Computed values

When Bi₂Se₃ (space group P3̄m1) is calculated with rVV10, the formation enthalpy is -0.37 eV per atom. In experiments on Bi2Se3 (R-3m), the formation enthalpy is -140.2 kJ/mol, or -0.2906 eV/atom (298 K).

When PtTiSr (space group P4/nmm) is calculated with SevenNet-l3i5 (machine-learned potential), the formation enthalpy is -0.66 eV per atom.

We ran DFT-r2SCAN on PbAlRe (space group I4mm) and found that its formation enthalpy is 0.35 eV per atom.

When HgCd₄SeTe₄ (space group I4̄) is calculated with PBEsol+D3(BJ) (remark: doubtful: it includes the strain energy of another functional's geometry), the formation enthalpy is -0.25 eV per atom.

We ran MACE-MPA-0 (machine-learned potential) on Sb₃Al₂P₃As₂ (space group Imm2) and found that its formation enthalpy is -0.02 eV per atom.

When Cs2Rb2AuIBr2 (space group Cmmm) is calculated with optB88-vdW (remark: doubtful: it includes the strain energy of another functional's geometry), the formation enthalpy is -1.58 eV per atom.

We ran WC on Ga₃InSb₄ (space group Pmm2) (remark: doubtful: it includes the strain energy of another functional's geometry) and found that its formation enthalpy is -0.11 eV per atom.

When Ge3As4 (space group Fd-3m) is calculated with LAK, the formation enthalpy is 0.34 eV per atom.

We ran DFT-r2SCAN on Be₂Sn₂SSe₃ (space group P3m1) and found that its formation enthalpy is -0.55 eV per atom.

We ran DFT-PBEsol on HfFeNiSi2 (space group I-4m2) and found that its formation enthalpy is -0.76 eV per atom.

When Mo₂TiSiC₄ (space group P3m1) is calculated with DFT-HSE06, the formation enthalpy is 0.18 eV per atom.

When Au2InAlSe4 (space group I-4) is calculated with DFT-r2SCAN, the formation enthalpy is -0.47 eV per atom.

We ran SCAN+rVV10 on GaAlIn₂S₂Se₂ (space group Pm) and found that its formation enthalpy is -0.71 eV per atom.

When Li₂SiS₃ (space group Cc) is calculated with DFT-HSE06, the formation enthalpy is -1.17 eV per atom.

When Sc₂SeS (space group R3̄m) is calculated with DFT (LDA), the formation enthalpy is -2.03 eV per atom.

We ran PET-OMAD-S (machine-learned potential) on GaHf₂N (space group P6₃/mmc) and found that its formation enthalpy is -1.23 eV per atom.

We ran DFT (LDA) on SnGaMg₆ (space group P4/mmm) and found that its formation enthalpy is -0.08 eV per atom.

We ran r2SCAN+D3(BJ) on NbZrSe₂Te₂ (space group P2/m) and found that its formation enthalpy is -1.00 eV per atom.

When NaTlS5 (space group Cm) is calculated with SCAN (remark: doubtful: it includes the strain energy of another functional's geometry), the formation enthalpy is -0.41 eV per atom.

We ran LAK on NiIrNbMg (space group F4̄3m) and found that its formation enthalpy is -0.42 eV per atom.

We ran DFT-r2SCAN on MoRu3 (space group Pmmn) and found that its formation enthalpy is -0.04 eV per atom.

When Zr₂CN₄ (space group P3̄m1) is calculated with DFT-r2SCAN, the formation enthalpy is -1.35 eV per atom.

We ran PET-MAD-S 1.6 (machine-learned potential) on Ga₄Cu₂As₂SeS₃ (space group C2) and found that its formation enthalpy is -0.58 eV per atom.

We ran DFT-HSE06 on Zn₂Ba₂As₂O (space group I4/mmm) and found that its formation enthalpy is -1.04 eV per atom.

When InZn₂NO₂ (space group Cmc2₁) is calculated with DFT-r2SCAN, the formation enthalpy is -1.09 eV per atom.

We ran DFT-PBEsol on Ru₄Ca₃SrP₄ (space group I4mm) and found that its formation enthalpy is -0.87 eV per atom.

When TiGeO₄ (space group Pmn2₁) is calculated with rMS-RPBEl (remark: doubtful: it includes the strain energy of another functional's geometry), the formation enthalpy is -2.18 eV per atom.

When Y4Ir2AgAuC2 (space group I4/mmm) is calculated with r2SCAN+SOC, the formation enthalpy is -0.75 eV per atom.

We ran PET-OMat-S (machine-learned potential) on K3Rh3TeSe5 (space group Cm) and found that its formation enthalpy is -0.68 eV per atom.

We ran PET-MAD-S 1.6 (machine-learned potential) on LiAgIn2S4 (space group I-4) and found that its formation enthalpy is -0.88 eV per atom.

When HgLiCsF₆ (space group P3m1) is calculated with DFT (LDA) (remark: doubtful: it includes the strain energy of another functional's geometry), the formation enthalpy is -1.89 eV per atom.

When W₄TaMo (space group Cmmm) is calculated with WC (remark: doubtful: it includes the strain energy of another functional's geometry), the formation enthalpy is -0.06 eV per atom.